When PuCs2I2Cl2 (space group I4/mmm) is calculated with HSE06 hybrid DFT, the calculated direct gap Eg^dir is 1.18 eV.
We ran r2SCAN+U on V2FeAg3O8 (space group C2/c) and found that its elastic modulus c46 is 1.7 GPa.
When Ag2CuGaSe4 (space group I-4) is calculated with r2SCAN meta-GGA, the ε2^inter(3 eV) is 1.6 and the ε2^inter(5 eV) is 5.6.
We ran r2SCAN+U on ZnV3O13P3 (space group P2_1/m) and found that its Zn 3d PDOS per atom integrated over occupied states is 10, its barycentre of the filled part of the Zn 3d band referenced to the valence band edge Ev is -6.84 eV, its V 3d PDOS per atom integrated over occupied states is 3.1, its barycentre of the filled part of the V 3d band referenced to the valence band edge Ev is -2.64 eV, its P 3p PDOS per atom integrated over occupied states is 1.0 and its barycentre of the filled part of the P 3p band referenced to the valence band edge Ev is -7.37 eV.
We ran r2SCAN meta-GGA on Mg8PtIn5 (space group I-4m2) and found that its shortest Mg–Pt distance is 2.69 Å and its shortest Mg–In distance is 2.94 Å.
We ran r2SCAN meta-GGA on RuSr2SbO6 (space group P2_1/c) and found that its formation enthalpy is -2.14 eV atom⁻¹.
When ordered Hf0.5Zr0.5N (space group P6_3/mmc) is calculated with r2SCAN meta-GGA, the ρλ figure of merit along the worst transport axis is 112 ×10⁻¹⁶ Ω m².
We ran r2SCAN meta-GGA on PdCoY2C (space group P4/mmm) (remark: metallic, and in good metals electrons carry most of the heat) and found that its electronic thermal conductivity from the Wiedemann–Franz law at 300 K is 59 W m-1 K-1, its ratio of bulk to shear moduli (K/G) is 2.04, its longitudinal acoustic velocity is 5.37 km/s, its sound velocity vT (shear mode) is 2.92 km/s, its Debye sound velocity vD is 3.26 km/s, its characteristic Debye temperature Θ is 372 K and its amorphous limit of the lattice thermal conductivity is 0.92 W m-1 K-1.
We ran r2SCAN meta-GGA on Ni4Hf3As4 (space group Pm) and found that its Hf 5d PDOS at EF (states/eV/Hf atom) is 0.20, its Ni 3d PDOS at EF (states/eV/Ni atom) is 0.15, its As 4s PDOS at EF (states/eV/As atom) is 0.006 and its As 4p PDOS at EF (states/eV/As atom) is 0.061.
When GaTi3C2 MAX phase is calculated with r2SCAN meta-GGA, the σ_abs/V for a small spherical nanoparticle in water at λ = 400–700 nm is 13 μm²/μm³ and the σ_abs/V for a small spherical nanoparticle in water at λ = 700–1350 nm is 5.5 μm²/μm³.
We ran r2SCAN+U on nickel(II) sulfate (NiSO4) (space group Cmcm) and found that its hole effective mass along a is 1.2 m₀, its effective hole mass along the crystallographic c axis is 2.2 m₀ and its hole effective mass along b is 2.5 m₀.
When Cu5Y (space group F-43m) is calculated with r2SCAN meta-GGA, the G-modulus is 35.8 GPa, the modulus of elasticity is 97.8 GPa, the Poisson's ratio is 0.37, the crystallographic density Dx is 7.95 g/cm³, the bulk modulus −V(∂P/∂V) is 121 GPa and the universal elastic anisotropy index is 0.03.
We ran r2SCAN+U on Ba2CrNbO6 (space group Fm-3m) and found that its convex hull distance ΔE_hull is 0.0 meV per atom and its crystallographic density Dx is 6.54 g/cm³.
We ran r2SCAN meta-GGA on ZrTiCSe (space group P63mc) and found that its wavelength of the dip in R(λ) is 450 nm and its reflectance at the dip is 32 %.
We ran r2SCAN meta-GGA on AgBaF6 (space group R-3m) and found that its logarithmic derivative of the magnetic moment with respect to volume is 0.03 and its bulk modulus −V(∂P/∂V) is 55.6 GPa.
We ran r2SCAN meta-GGA on In5Ir2Ca (space group Immm) and found that its N(EF) with SOC is 0.43 per eV per atom.